Computed values

1. AsCu2Hg2I3 (P-4m2): DFT-r2SCAN net magnetic moment μ 0.00 Bohr magnetons per atom
2. As2SeTe2 (P2_1), temperature: 300: Boltzmann equation in r2SCAN+rVV10 Tr(κ_L)/3 at room temperature from DFT (r2SCAN) and the Boltzmann transport equation 0.64 W m⁻¹ K⁻¹, κ_lat along the lowest-conductivity axis (T = 300 K, BTE, r²SCAN) 0.42 W m⁻¹ K⁻¹, highest-to-lowest directional ratio of lattice thermal conductivity κ_l at room temperature obtained by solving the BTE with r2SCAN force constants 2.08, mean ratio of phonon line width to phonon frequency at room temperature (DFT-BTE, r2SCAN) 2.00 %, ratio of coherence conductivity κ_c to total lattice thermal conductivity κ_L at room temperature (BTE with the r2SCAN functional) 15.16 %
3. TlBa2PbO6 (Pmna): r2SCAN+rVV10, from the Fermi surface mean plasma frequency 2.30 eV
4. AuNi4Sb4SnY5 (I-4): DFT-HSE06 theoretical E_gap 0.30 eV
5. O8PdTc2 (P-4): derived from G0W0@r2SCAN theoretical G0W0 direct quasiparticle gap 3.00 eV
6. gallium orthoniobate (GaNbO4) (C2/m), (001) face: r2SCAN+rVV10 surface energy per unit area 0.91 J/m^2
7. Na3O18Sb3Te2W (P3), wavelength: 248, thickness: 2000, diameter: 80, bias: 5, gap: HSE06, bands: semilocal: a photodiode's simulation (drift-diffusion, with HSE06's gap and AMSET on r2SCAN's bands) photodetector bandwidth 5.20 GHz, QE at 248 nm 100 %, bandwidth-efficiency product (BEP) 5.20 GHz, saturation photocurrent density 342.1 A/cm²
8. CaN2Sn (R-3m), carriers: electrons: a model fitted to full electron-phonon transport (PBEsol, on bands fitted to HSE06's) n-type PF_max (averaged over directions, model fitted to full electron-phonon matrix elements) 10 μW/(cm K²)
9. MgZrIrGa (P-3), (11-21) surface: DFT-r2SCAN surface energy per unit area 1.39 J/m^2
10. LaPb2Se5SnTl(11-20) slab (R3m): DFT-r2SCAN surface energy per unit area 0.46 J/m^2
11. B4ReTa (P-6m2): DFT-r2SCAN net magnetic moment μ 0.00 Bohr magnetons per atom
12. ZrNb3O6 (P6322), no spin: DFT-r2SCAN E_form -2.73 eV per atom